V2FeNi in P4/mmm | r²SCAN | maximum ρλ over the transport axes 7.77 ×10⁻¹⁶ Ω m² | charge-current spin polarization P_j -21 %